Ba2BiSbS5 (Cmc21)
functional: r2SCAN with spin–orbit coupling
remark: The undoped crystal's own electrons and holes change the coefficient by 10 μV/K or more up to 10²⁰ per cm³ at 300 K, up to 10²⁰ at 600 K and up to 10²⁰ at 900 K, and the second set's often at heavier doping and lower temperature too. Those values hang on the gap, and on giving electrons and holes the same relaxation time. r2SCAN can close a real gap. HSE06 gives these bands a gap of 0.22 eV
intrinsic c-axis thermopower at 300 K: 180 uV/K
intrinsic c-axis thermopower at 600 K: 182 uV/K
intrinsic c-axis thermopower at 900 K: 183 uV/K